Task: estimate the r²SCAN+rVV10 result for a free-standing HfO2 slab (parent phase: monoclinic P21/c, orientation: (010), cation layers: 6) (2 HF adsorbed on each surface per 26 Å² cell) (remark: not checked against measurements).
Answer: mean bond length of OH bound to 2 cations (at the surface) 2.10 Å and mean Bader charge of OH bound to 2 cations (at the surface) -0.63 e

Q: What does r²SCAN+rVV10 give for a polar o-phase (Pca21) Hf0.5Zr0.5O2 (111) film with 3 layers of metal ions and vacuum on both sides (polarization along the c axis, alternating Hf/Zr layers, coverage of 4 H2O per 45 Å² on each surface) (remark: not checked against measurements)?
A: The mean bond length of OH bound to 2 cations (at the polarization's positive face) is 2.21 Å, the mean Bader charge of OH bound to 2 cations (at the polarization's positive face) is -0.71 e, the mean bond length of OH bound to 3 cations (at the polarization's positive face) is 2.29 Å, the mean Bader charge of OH bound to 3 cations (at the polarization's positive face) is -0.71 e, the mean bond length of H2O bound to 1 cation (at the polarization's positive face) is 2.39 Å and the mean Bader charge of H2O bound to 1 cation (at the polarization's positive face) is -0.02 e.

Q: What does r²SCAN+rVV10 give for a polar o-phase (Pca21) ZrO2 (111) film with 5 layers of metal ions and vacuum on both sides (bulk polarization along c, 1×2 supercell, OH⁻ on the positive termination and H⁺ on the negative one, each at a coverage of 1 per 92 Å² cell) (remark: not checked against measurements)?
A: The mean bond length of OH bound to 2 cations (at the polarization's negative face) is 2.22 Å and the mean Bader charge of OH bound to 2 cations (at the polarization's negative face) is -0.71 e.